Computed values

rev-vdW-DF2 predicts that the band of the antisymmetric In-C stretch of CH3 bonded to In (one mode per cell) at the reacting site after the step Hf-O-H* + InMe3 → Hf-O-InMe2* + CH4 (earlier: HfCl4 binds at O-H and loses Cl as HCl, then H2O replaces the grafted group's Cl with OH, releasing HCl (three times)) on α-cristobalite SiO2(101) with a single-silanol density of 4.9 nm⁻² (supercell cross-section 1.6 nm²) (remark: such values missed their lab check in r2SCAN+rVV10; the product may have lower forms) has a wave number (harmonic) of 519 cm^-1.